## PtCoO2 in R-3m, substitutional Mg on the Co site, 1 in 7
DFT (LDA) results
density of states within about 0.4 eV of the Fermi energy: 0.579 states/eV per atom

## Rb2CoO3 in Cmce
DFT-PBEsol results
remark: not the ground state
density of states within about 0.4 eV of the Fermi energy: 0.599 states/eV per atom
near-EF spin polarization: -34.22 %
largest atomic spin magnetic moment: 0.871 Bohr magnetons

## Ba4MnCuSi6 in Fmm2
MS1 results
remark: not the ground state
density of states within about 0.4 eV of the Fermi energy: 0.389 states/eV per atom
near-EF spin polarization: -20.58 %
largest atomic spin magnetic moment: 4.017 Bohr magnetons

## Ge5Si2C in Cmm2
optPBE-vdW results
remark: doubtful
density of states within about 0.4 eV of the Fermi energy: 0.090 states/eV per atom